Simulation summary

We ran r2SCAN+rVV10 on NH2 adsorbed on TiN(111) terminated by a complete F layer on the sites of the next N layer (1.08 intact molecules per nm²) (remark: an idealized termination; a bond of the surface opens) and found that its shortest bond from adsorbate N to surface Ti is 2.15 Å and its largest N-H bond length change upon adsorption is -0.005 Å.